DFT results

open-framework Si (Si24), (001) in-plane biaxial strain of -2.25% | spline MEAM (force field) | energy difference ΔE with respect to the unstrained lattice 15.57 meV/atom | ⟨σ_∥⟩ (tension positive) -5.126 GPa
NbTaY₂O₈ (P2), -3% [010] uniaxial strain | SevenNet-0 (machine-learned potential) | energy difference ΔE with respect to the unstrained lattice 4.509 meV/atom | σ_uniaxial (tensile > 0) -4.016 GPa
AlGa₃As₄ (Amm2), sheared by +4.5% between the [100] and [010] axes | GFN1-xTB (tight binding) | energy difference ΔE with respect to the unstrained lattice 3.010 meV/atom | shear stress component 0.915 GPa
SiZrO₄ (I-4m2), (001) in-plane biaxial strain of -2.4% | rigid-ion Morse (force field) (remark: doubtful: it relaxed to a cell whose proportions differ from the given one's by over 8%) | energy difference ΔE with respect to the unstrained lattice 16.94 meV/atom | ⟨σ_∥⟩ (tension positive) -9.713 GPa
Ti₂WHfSi₄ (Pm), +1% [010] uniaxial strain | PET-OMAD-S (machine-learned potential) | energy difference ΔE with respect to the unstrained lattice 1.047 meV/atom | σ_uniaxial (tensile > 0) 1.948 GPa
Mo₂GeSi₃ (Amm2), -0.8% [100] uniaxial strain | SevenNet-0 (machine-learned potential) | energy difference ΔE with respect to the unstrained lattice 0.336 meV/atom | σ_uniaxial (tensile > 0) -0.954 GPa
ZrTiBa₂O₆ (P4/mmm), +2% [100] uniaxial strain | r²SCAN | energy difference ΔE with respect to the unstrained lattice 4.559 meV/atom | σ_uniaxial (tensile > 0) 5.261 GPa
Ni₂Pt₂GeSi₃ (Pm), (001) in-plane biaxial strain of -1.6% | PET-OMat-S (machine-learned potential) | energy difference ΔE with respect to the unstrained lattice 5.311 meV/atom | ⟨σ_∥⟩ (tension positive) -3.848 GPa
ZnCdSSe (P3m1), (0001) in-plane biaxial strain of -0.5% | Stillinger-Weber (force field) | energy difference ΔE with respect to the unstrained lattice 0.504 meV/atom | ⟨σ_∥⟩ (tension positive) -0.680 GPa
CuAgCl₂ (P3m1), (0001) in-plane biaxial strain of -1.2% | PET-OMat-S (machine-learned potential) | energy difference ΔE with respect to the unstrained lattice 0.758 meV/atom | ⟨σ_∥⟩ (tension positive) -0.442 GPa
WNbO₄ (Cmmm), (001) in-plane biaxial strain of -2.4% | PET-MAD-S 1.6 (machine-learned potential) | energy difference ΔE with respect to the unstrained lattice 22.79 meV/atom | ⟨σ_∥⟩ (tension positive) -12.62 GPa
TiLa₂O₅ (Pnma), (010) in-plane biaxial strain of +2% | SevenNet-0 (machine-learned potential) | energy difference ΔE with respect to the unstrained lattice 6.161 meV/atom | ⟨σ_∥⟩ (tension positive) 3.074 GPa
NbTiO₄ (Pmn2₁), (100) in-plane biaxial strain of -1.2% | SevenNet-l3i5 (machine-learned potential) | energy difference ΔE with respect to the unstrained lattice 3.202 meV/atom | ⟨σ_∥⟩ (tension positive) -3.704 GPa
Pt2NiCu9 (P4/mmm), +2.4% shear strain between [001] and [100] | EAM (force field) | energy difference ΔE with respect to the unstrained lattice 1.850 meV/atom | shear stress component 2.114 GPa
orthorhombic RuTe₂, +2.4% [100] uniaxial strain | TPSS | energy difference ΔE with respect to the unstrained lattice 5.201 meV/atom | σ_uniaxial (tensile > 0) 3.004 GPa
ScCu2InO4 (C2/m), -1.5% biaxial strain in the (010) plane | PBEsol | energy difference ΔE with respect to the unstrained lattice 6.067 meV/atom | ⟨σ_∥⟩ (tension positive) -4.606 GPa